DFT results

Calculations on a parallel bilayer of CdI2-type PbCl2 on InSe sliding from AbbA BcA to AbbA CaB stacking (site order bottom to top, uppercase = anion, coherently strained layers) with DFT (LDA) (remark: not checked against measurements; the LDA lacks long-range dispersion) yield an interlayer binding energy (in AbbA CaB stacking) of 8.75 meV/Å². With RPBE on r²SCAN geometries, we obtain for substitutional Sc on the Mo site at a stacking fault on the (110) plane in molybdenum disilicide in I4/mmm (displacement vector 1/4[1-11]) (remark: not checked against measurements) a ΔE_seg (site adjacent to the fault plane, nearest position, negative = segregation favored) of -0.423 eV. Calculations on single-atom Sn on a free-standing graphene monolayer with a C divacancy (as adsorbed) with r²SCAN+rVV10 yield a Bader charge of Sn of 0.88 e, a Hirshfeld spin population of Sn, N↑ − N↓ of 0.00 μ_B, a total magnetic moment of 0 μ_B and a shortest Sn-C distance of 2.43 Å. Calculations on the isolated neutral H–Cl diatomic system (most stable electronic state found, E = 0 for the dissociated atoms) with scalar-relativistic LDA (remark: not checked against measurements) yield a pair interaction energy at an interatomic distance of 0.05 Å of 3523.5 eV, a pair interaction energy at an interatomic distance of 0.07 Å of 2260.0 eV, a pair interaction energy at an interatomic distance of 0.1 Å of 1353.7 eV, a pair interaction energy at an interatomic distance of 0.125 Å of 954.9 eV, a pair interaction energy at an interatomic distance of 0.15 Å of 706.0 eV and a pair interaction energy at an interatomic distance of 0.2 Å of 427.4 eV. Calculations on SiH2Cl* → SiHCl* + H* on Si-terminated TiSi(210) (b < c < a) with harmonic transition-state theory on optB88-vdW//rev-vdW-DF2 (remark: the same calculation in rev-vdW-DF2 missed its lab check on barriers) yield a log10 of the forward rate coefficient in s⁻¹ at 200 °C of 9.7, a log10 of the forward rate coefficient in s⁻¹ at 300 °C of 10.3, a log10 of the forward rate coefficient in s⁻¹ at 400 °C of 10.8 and a base-10 logarithm of the per-site reverse rate constant in s⁻¹ at 300 °C and unit coverages of 11.1. Calculations on a Zn atom (bonded to 3 O; 2.40 Å from the defect) at an O vacancy holding two H (charge +2; as one H on metal and a hydroxyl; the missing O was bonded to 2 In and 1 Ga; nearest metals Ga at 1.7 Å, In at 2.0 Å, In at 2.3 Å, In at 3.6 Å and Zn at 4.6 Å) in a-InGaZnO4 at a low density of 4.75 g/cm³ with DFT (r2SCAN) (remark: such values missed their lab check; a learned potential made the glass) yield a ⁶⁷Zn quadrupolar coupling constant C_Q of 53.6 MHz and an EFG asymmetry parameter η of 0.26. Calculations on OSiO* on Al-terminated Al3Ti(110) with rev-vdW-DF2 (remark: the surface itself rearranges) yield a net Bader charge of the adsorbate of -2.61 e, a ΔWF on adsorption, 1.4 nm² per adsorbate of -0.12 eV and a highest adsorbate normal-mode frequency (harmonic approximation) of 660 1/cm. Calculations on the reaction Mn(NH3)* + 2 Cl* → Mn vacancy + MnCl2(NH3)(g) at a top Mn atom (originally bonded to 5 Cl) on MnCl2(10-14) surface (1.58 nm² surface cell) with RPBE//r²SCAN+rVV10 (remark: not checked against measurements) yield an E_des of the etch product of 0.91 eV. With ωB97M-V/SMD//B3LYP-D4, we obtain for the aqueous cleavage of the Si-Si bond of Si(SiH3)F2-SiH3 (a cluster model of silicon) by OH⁻ with N(CH3)4⁺ (3 further explicit waters, etchant at 1 mol/L, its parts already together, associative path) (remark: this method missed its lab check; the change with temperature is unreliable) a ΔG‡ at 80 °C (maximum rise in G from the reactants or any prior minimum) of 40.4 kJ mol⁻¹ and a log10 of the reaction rate per bond in 1/s from the Eyring equation at 80 °C with the preassociated etchant complex at 1 M of 6.9. Calculations on an O atom (bonded to 2 In, 1 Ga and 1 Zn; to 3 In and 1 Zn without the defect; 2.68 Å from the defect) at an O vacancy holding one H (charge -1; as H on metal; the missing O was bonded to 3 In and 1 Zn; nearest metals Zn at 1.8 Å, In at 2.2 Å, In at 2.7 Å, In at 2.8 Å and In at 3.4 Å) in a-In–Ga–Zn–O with cation ratio In:Ga:Zn = 2:1:1 with HSE06 on r²SCAN geometries (remark: such values missed their lab check; a learned potential made the glass; it may ionize in a larger cell; metals trap two of the electrons, and in HSE06 such forms are almost never as stable as charge +1; the sign means little, as η is near 1) yield a C_Q(¹⁷O) of 2.10 MHz. With HSE06 (partly with r²SCAN force constants) + T-matrix and Boltzmann transport, we obtain for Ge on B's site in BN in F-43m (charge +1, no free-carrier scattering) (remark: the same calculation in r2SCAN missed its lab check on dopants that give free carriers; the defect's scattering is probably a little low; from a small supercell, whose images affect the defect strongly) a lattice contribution to the thermal conductivity at 300 K with 1 × 10¹⁷ defects per cm³ of 900 W/m-K, a κph (T = 300 K, n_def = 1 × 10¹⁸ cm⁻³) of 863 W/m-K, a phononic thermal conductivity at 300 K with 1 × 10¹⁹ defects per cubic centimetre of 702 W/m-K, a lattice contribution to the thermal conductivity at 300 K with 1 × 10²⁰ defects per cm³ of 373 W/m-K and a phonon heat conductivity for 1 × 10²¹ defects per cubic centimeter at 300 K of 118 W/m-K. With RPBE//rev-vdW-DF2, we obtain for CH3NH2* dissociation into CH3* and NH2* on the Al/Sc-terminated Al3Sc(111) surface a transition-state energy relative to the adsorbed reactant of 2.01 eV and an ETS − E(gas-phase reactant) of 1.36 eV. Calculations on the reaction SiH3OH* → SiH2OH* + H* on Si-terminated Mo5Si3(110) with rev-vdW-DF2 (remark: this method missed its lab check; only an estimate, as no saddle converged) yield a transition-state energy relative to the adsorbed reactant of 0.32 eV and an ETS − E(gas-phase reactant) of -1.05 eV. With PBE0-D3(BJ)//ωB97X-D3(BJ), we obtain for the gas-phase dissociative electron attachment e⁻ + EtPO3H2 → CH3CH2PO2OH⁻ + H (parent molecule: ethylphosphonic acid) (remark: not checked against measurements) a thermodynamic energy threshold E_thr at 0 K of 0.86 eV. With r²SCAN+rVV10, we obtain for intralayer Se_i in freestanding 1L-WSe2 (2H, biaxial strain ε = +2%) (remark: such values missed their lab check) a (2+/+) thermodynamic transition level above the valence band edge of -0.33 eV, a (2+/+) thermodynamic transition level below the conduction band edge of 1.79 eV and a (+2/+1) charge transition level relative to the vacuum level of -5.77 eV. With r²SCAN+rVV10, we obtain for vacancy-compensated Cd-doped Pca2₁ ZrO2, Cd on 6.25% of cation sites and vacancies on 3.12% of O sites (stress-free, single Zr30Cd2O62 special quasirandom structure, lowest-barrier path found without constraints for polarization reversal in 32 formula units) (remark: not checked against measurements) a ΔEsw (switching barrier) of 27.6 meV per formula unit.